| crystal | symmetry | system | functional | remark | result |
|---|---|---|---|---|---|
| FeMn2Ni2Pd | P3m1 | - | PET-OMat-S (machine-learned potential) | without LO-TO splitting | top zone-centre optical mode 255 cm^-1 |
| Mg3RuAu2 | P4/mmm | - | r²SCAN | - | average volume per atom 16.5 A^3/atom |
| Cr2CuO6Sn | R3 | - | BEEF-vdW | doubtful: it includes the strain energy of another functional's geometry | ΔH_f -1.54 eV/atom |
| InPt2 | P6_3/mmc | at a pressure of 15 GPa | SCAN+rVV10 | - | average volume per atom 15.4 A^3/atom |
| HRhS2 | Pmn21 | +1.6% biaxial strain in the (010) plane | HSE06+D3 | - | average volume per atom 16.0 A^3/atom |
| Cs2NiTeO6 | P-3m1 | at 12 GPa | evGW@r²SCAN | - | computed band gap E_g 4.93 eV |
| Hg4Se7TeZn4 | P3m1 | - | BLYP | - | ΔH_f -0.54 eV/atom |
| Au3CsNa2Sb2 | R-3m | - | PET-OMat-S (machine-learned potential) | without LO-TO splitting | top zone-centre optical mode 184 cm^-1 |
| B2O6PtSr | R-3 | - | GGA-PBEsol | - | elastic stiffness constant C13 92.98 GPa; elastic stiffness constant C33 133.2 GPa; elastic stiffness constant C44 43.67 GPa; Poisson's ratio from the Hill-averaged bulk and shear moduli 0.336; longitudinal sound velocity v_l (polycrystalline) 5.699 km/s; shear sound speed (polycrystalline) 2.831 km/s |
| C12H10Cl2ZnN2O4 | P-1 | - | SevenNet-l3i5+D3(BJ) (machine-learned potential) | - | average volume per atom 9.8 A^3/atom |
| PS2Y3 | C2/m | ordered, space group C2/m | r²SCAN | - | average volume per atom 21.8 A^3/atom |
| Si4Ti3V2 | P2_1/c | (001) biaxial strain, ε = +1.5% | GGA-PBEsol | - | average volume per atom 14.4 A^3/atom |